| Compound | Symmetry | Theory | Remark | Result | experimental value |
|---|---|---|---|---|---|
| CuGa4Al | I4/mcm | r²SCAN | - | ρλ figure of merit along the worst transport axis 13.0 ×10⁻¹⁶ Ω m² | - |
| InBr (indium monobromide) | I41/amd | r2SCAN+rVV10 | - | me* (∥ ab) 0.25 m_e; effective mass of electrons along the crystallographic c axis 0.35 m_e | - |
| Li6Bi2O7 | P21/c | r²SCAN | - | 6s orbital population per Bi atom (occupied states) 1.4; barycentre of the filled part of the Bi 6s band referenced to the Fermi energy -9.34 eV; 6p orbital population per Bi atom (occupied states) 1.3; barycentre of the filled part of the Bi 6p band referenced to the Fermi energy -5.41 eV; 2p orbital population per O atom (occupied states) 5.2; barycentre of the filled part of the O 2p band referenced to the Fermi energy -3.58 eV | - |
| Sc2IrGe | P21/m | r²SCAN | - | bandgap calculated with spin–orbit coupling (SOC) 0.00 eV | - |
| AcAu2In2 | I4/mmm | r²SCAN | - | partial DOS of Ac 6d states at EF per eV and Ac atom 0.71; partial DOS of Ac 5f states at EF per eV and Ac atom 0.10; partial DOS of Au 5d states at EF per eV and Au atom 0.084; partial DOS of In 5s states at EF per eV and In atom 0.045; partial DOS of In 5p states at EF per eV and In atom 0.45 | - |
| TaMn2Al5 | I4/mmm | r²SCAN | - | Ta atomic magnetic moment μ(Ta) -0.09 μB; Mn atomic magnetic moment μ(Mn) 2.76 μB | - |
| LiCoAs | P4/nmm | r²SCAN | metallic, and in good metals electrons carry most of the heat | B/G ratio 1.58; speed of longitudinal sound waves 4.56 km s⁻¹; S-wave velocity VS 2.67 km s⁻¹; mean sound velocity vm 2.96 km s⁻¹; characteristic Debye temperature Θ 363 K; glass limit of κ_lat 0.93 W/mK | - |
| Ti4Co2AgIn4 | P2/m | r²SCAN | - | computed band-gap energy 0.00 eV | - |
| KSmP2S6 | P21 | r²SCAN | - | electron DOS effective mass 2.8 m_e; Nc at 300 K 1.2e+20 per cm³; gap to the next-higher conduction band 0.39 eV; hole effective mass mh* 2.6 m_e; density of states effective mass of holes 4.8 m_e; valence-band effective DOS at 300 K 2.6e+20 per cm³ | - |
| RbPu(AsO4)2 | P-1 | r2SCAN shifted to the HSE06 gap | - | refractive index n (λ → ∞) 1.81; electronic contribution to the dielectric constant 3.29; refractive index at 589 nm 1.88; zero-frequency electronic birefringence Δn(0) 0.057; Δn at 589 nm 0.071; Abbe no. 12 | - |
| Ba2GeO2S2 | P21/m | HSE06 | - | computed smallest direct gap 4.02 eV; bandgap calculated with spin–orbit coupling (SOC) 4.01 eV | - |
| Bi2InGaO6 | P21/c | r²SCAN | - | Bader partial charge averaged over Bi sites 1.94 e; Bader partial charge averaged over In sites 1.94 e; Bader partial charge averaged over Ga sites 2.00 e; Bader partial charge averaged over O sites -1.30 e | - |
| Li3Sr2TaN4 | Pnnm | r2SCAN+SOC | - | hole-band spin splitting 0.00 meV; k-linear spin-splitting coefficient of the valence band 0.00 eV Å; spin splitting ΔCB 0.00 meV; CB spin-splitting coefficient α 0.00 eV Å | - |
| LiBa2GaSe4 | P21/m | r2SCAN+rVV10 | - | energy above hull (E_hull) 5 meV per atom; cohesive energy Ec 4.22 eV per atom; volumetric mass density 4.95 g cm⁻³ | - |
| IO3 (iodine trioxide) | P-1 | r2SCAN+rVV10 | - | Bader partial charge averaged over I sites 3.16 e; Bader partial charge averaged over O sites -1.05 e | - |
| La4Ce3YN8 | R-3m | r²SCAN | - | cell volume per atom 17.1 Å³ per atom | - |
| PbSCl | C2/m | r2SCAN+rVV10 | - | barycentre of the filled part of the Cl 3p band referenced to the valence band edge Ev -3.38 eV | - |
| PbGe3Br8 | R-3m | r2SCAN+rVV10 shifted to the HSE06 gap | - | n⊥c (λ = 589 nm) 2.53; RI at 589 nm (along c) 2.43 | - |
| C6H10NNaO9S | P-1 | r2SCAN+rVV10 | - | band-gap shift per unit pressure -32.0 meV/GPa; computed band gap volume deformation potential 0.72 eV; computed logarithmic volume derivative of the minimum direct bandgap 0.92 eV; incompressibility K 22.6 GPa | - |
| CaMgVF6 | P-31c | r2SCAN+U | - | spin splitting between the valence band edges 5.09 eV; opposite-spin CBM relative to the overall CBM 0.26 eV | - |
| GeSe (germanium(II) selenide) | R-3m | r2SCAN+rVV10 | - | lightness in the CIE L*a*b* color space 71; CIE a* 1; CIELAB b* 2; chroma (C*ab) 2 | - |
| Ba2CeReO6 | C2/m | r2SCAN+U shifted to the HSE06 gap | - | computed onset–gap separation (E_onset − E_gap) 0.15 eV; optical absorption edge at 10 μm⁻¹ (direct transitions only) 1.58 eV; α_dir(589 nm) 41 per μm; ideal solar conversion efficiency of a 0.5 micron thick PV cell without phonon-assisted absorption 28.0 % | - |
| Ag5CuF8 | Cm | r2SCAN+U | - | cell volume per atom 13.7 Å³ per atom | - |
| MgCrN2 | Pna21 | r²SCAN | - | Bader partial charge averaged over Mg sites 1.70 e; Bader partial charge averaged over Cr sites 1.68 e; Bader partial charge averaged over N sites -1.69 e | - |
| NaAl5Ti2O12 | Pbam | r²SCAN | - | shear modulus G 98.9 GPa; Young's modulus E 250 GPa; Poisson ratio (ν) 0.26; volumetric mass density 3.64 g cm⁻³; incompressibility K 169 GPa; Ranganathan–Ostoja-Starzewski anisotropy index 0.39 | density 3.6 g/cm³ (single crystal, X-ray density, Weissenberg X-ray diffraction) |
| Mn2Sb3O5I3 | P-1 | r2SCAN+U+rVV10 | - | computed band-gap energy 2.08 eV | - |
| C41H35FeNP2 | P1 | r2SCAN+rVV10 shifted to the HSE06 gap | - | optical absorption edge at 1 μm⁻¹ (direct transitions only) 3.41 eV; computed onset–gap separation (E_onset − E_gap) 0.03 eV; optical absorption edge at 10 μm⁻¹ (direct transitions only) 3.43 eV; α_dir(589 nm) 0.00 per μm; ideal solar conversion efficiency of a 0.5 micron thick PV cell without phonon-assisted absorption 1.6 % | - |
| RbHoP4O12 | P21/c | r²SCAN | - | principal EFG component Vzz at the Rb site -3.14 ×10²¹ V/m²; electric field gradient asymmetry η at the rubidium nucleus 0.46; absolute value of eQV_zz/h at the rubidium nucleus 10.1 MHz; highest-frequency Rb NQR line 5.24 MHz | - |
| SrAl2O4 | Pnma | r²SCAN | - | nearest-neighbour Al–O distance 1.90 Å; nearest-neighbour Sr–O distance 2.43 Å | - |
| Eu2Co3O8 | C2/m | HSE06 | - | computed band-gap energy 2.22 eV | - |
| Pt3AuAs8 | R-3 | r²SCAN | - | cell volume per atom 18.6 Å³ per atom | - |
| MoFeAs | Pnma | r²SCAN | - | net magnetic moment μ 0.00 μB/atom | - |